Simulation summary

HSE06 with spin–orbit coupling run on Be2CaAs2 [P-3m1, no. 164], hole carriers finished: (S²σ/τ)_max at T = 300 K subject to abs(S) ≥ 100 μV/K = 2.5 ×10¹⁰ W/(m K² s), (S²σ/τ)_max at T = 600 K subject to abs(S) ≥ 100 μV/K = 12 ×10¹⁰ W/(m K² s)
HSE06 with spin–orbit coupling run on Nb3Sc11O24 [P1, no. 1], hole carriers finished: max. power factor/τ (T = 300 K) = 9.5 ×10¹⁰ W/(m K² s), max. power factor/τ (T = 600 K) = 14 ×10¹⁰ W/(m K² s), max. power factor/τ (T = 900 K) = 14 ×10¹⁰ W/(m K² s)
HSE06 with spin–orbit coupling run on Sr6CaHf(BO3)6 [R-3], holes (remark: The holes are so heavy that they may hop rather than move in bands, which the calculation assumes) finished: max. power factor/τ (T = 300 K) = 7.9 ×10¹⁰ W/(m K² s), max. power factor/τ (T = 600 K) = 8.1 ×10¹⁰ W/(m K² s), max. power factor/τ (T = 900 K) = 8.0 ×10¹⁰ W/(m K² s)
r2SCAN with spin–orbit coupling run on BeZn3Se4 [P-43m, no. 215], hole carriers finished: max. power factor/τ (T = 300 K) = 7.9 ×10¹⁰ W/(m K² s), max. power factor/τ (T = 600 K) = 29 ×10¹⁰ W/(m K² s), max. power factor/τ (T = 900 K) = 59 ×10¹⁰ W/(m K² s)
r2SCAN with spin–orbit coupling run on CaScO5As [C2/c, no. 15], electrons as charge carriers finished: max. power factor/τ (T = 300 K) = 2.9 ×10¹⁰ W/(m K² s), max. power factor/τ (T = 600 K) = 7.9 ×10¹⁰ W/(m K² s), max. power factor/τ (T = 900 K) = 14 ×10¹⁰ W/(m K² s)
HSE06 with spin–orbit coupling run on ZnCu2SiTe2Se2 [C2, no. 5], electrons as charge carriers finished: max. power factor/τ (T = 300 K) = 5.2 ×10¹⁰ W/(m K² s), max. power factor/τ (T = 600 K) = 16 ×10¹⁰ W/(m K² s), max. power factor/τ (T = 900 K) = 30 ×10¹⁰ W/(m K² s)
HSE06 with spin–orbit coupling run on UPbO4 [Pbcm, no. 57], electrons as charge carriers finished: max. power factor/τ (T = 300 K) = 7.0 ×10¹⁰ W/(m K² s), max. power factor/τ (T = 600 K) = 8.5 ×10¹⁰ W/(m K² s), max. power factor/τ (T = 900 K) = 8.0 ×10¹⁰ W/(m K² s)
HSE06 with spin–orbit coupling run on ScBiO4 [P2/c, no. 13], electrons as charge carriers finished: (S²σ/τ)_max at T = 300 K subject to abs(S) ≥ 100 μV/K = 2.8 ×10¹⁰ W/(m K² s), (S²σ/τ)_max at T = 600 K subject to abs(S) ≥ 100 μV/K = 12 ×10¹⁰ W/(m K² s)
r2SCAN with spin–orbit coupling run on Ag2Zn3F8 [C2/m], electrons finished: max. power factor/τ (T = 300 K) = 3.0 ×10¹⁰ W/(m K² s), max. power factor/τ (T = 600 K) = 8.2 ×10¹⁰ W/(m K² s), max. power factor/τ (T = 900 K) = 15 ×10¹⁰ W/(m K² s)
HSE06 with spin–orbit coupling run on Bi2OS2 [Cmc21, no. 36], electrons as charge carriers finished: (S²σ/τ)_max at T = 300 K subject to abs(S) ≥ 100 μV/K = 2.6 ×10¹⁰ W/(m K² s), (S²σ/τ)_max at T = 600 K subject to abs(S) ≥ 100 μV/K = 6.8 ×10¹⁰ W/(m K² s)
HSE06 with spin–orbit coupling run on LiN3·H2O [P63/mcm, no. 193], hole carriers finished: max. power factor/τ (T = 300 K) = 5.8 ×10¹⁰ W/(m K² s), max. power factor/τ (T = 600 K) = 11 ×10¹⁰ W/(m K² s), max. power factor/τ (T = 900 K) = 15 ×10¹⁰ W/(m K² s)
HSE06 with spin–orbit coupling run on LaYO4 [Cm, no. 8], electrons as charge carriers finished: max. power factor/τ (T = 300 K) = 22 ×10¹⁰ W/(m K² s), max. power factor/τ (T = 600 K) = 52 ×10¹⁰ W/(m K² s), max. power factor/τ (T = 900 K) = 65 ×10¹⁰ W/(m K² s)
HSE06 with spin–orbit coupling run on WK2O4 [C2/m, no. 12], electrons as charge carriers finished: max. power factor/τ (T = 300 K) = 3.4 ×10¹⁰ W/(m K² s), max. power factor/τ (T = 600 K) = 9.4 ×10¹⁰ W/(m K² s), max. power factor/τ (T = 900 K) = 15 ×10¹⁰ W/(m K² s)
HSE06 with spin–orbit coupling run on Ba2Ge5N8 [Pmn21], electrons finished: max. power factor/τ (T = 300 K) = 2.2 ×10¹⁰ W/(m K² s), max. power factor/τ (T = 600 K) = 6.1 ×10¹⁰ W/(m K² s), max. power factor/τ (T = 900 K) = 14 ×10¹⁰ W/(m K² s)
HSE06 with spin–orbit coupling run on La6WO12 [R-3], holes (remark: The holes are so heavy that they may hop rather than move in bands, which the calculation assumes) finished: max. power factor/τ (T = 300 K) = 16 ×10¹⁰ W/(m K² s), max. power factor/τ (T = 600 K) = 17 ×10¹⁰ W/(m K² s), max. power factor/τ (T = 900 K) = 16 ×10¹⁰ W/(m K² s)
HSE06 with spin–orbit coupling run on CaGeF6 [Fm-3m, no. 225], electrons as charge carriers finished: max. power factor/τ (T = 300 K) = 3.3 ×10¹⁰ W/(m K² s), max. power factor/τ (T = 600 K) = 9.2 ×10¹⁰ W/(m K² s), max. power factor/τ (T = 900 K) = 16 ×10¹⁰ W/(m K² s)